* K2NiF4-type C2S: r²SCAN ΔE_f -3.17 eV per atom [lab value: Ca2SiO4 (orthorhombic): formation enthalpy = -2318 kJ/mol]
* Cs2BeSiS4 in Fddd: GGA-PBE total magnetic moment per atom 0.00 μB/atom
* orthorhombic gold monochloride (AuCl) in Cmme: r2SCAN+rVV10 position of the strongest infrared absorption line 269 1/cm, integrated molar absorption coefficient of the strongest IR line 29 km/mol per formula unit, summed intensity of all IR-active modes per unit volume 1.32 km/mol per Å³, fraction of the total IR intensity in the strongest line 45 %, maximum phonon frequency ω_max at the Gamma point (no NAC) 322 1/cm
* Mg3CdSe4 in P-43m: HSE06 with spin-orbit coupling E_g,dir − E_g (HSE06+SOC) 0.00 eV, SOC-induced band gap narrowing (HSE06) 0.13 eV
* orthorhombic ordered Hg0.5Cd0.5Se in Pna21: HSE theoretical band gap E_g 0.72 eV
* hexagonal BiAgCa in P63mc: r²SCAN cell volume per atom 26.6 Å³ per atom
* orthorhombic Fe4Ba4O11 in Cmmm: r²SCAN ΔE_f -2.28 eV per atom
* Cs2KPdAu in P63/mmc: GGA-PBE cell volume per atom 42.8 Å³ per atom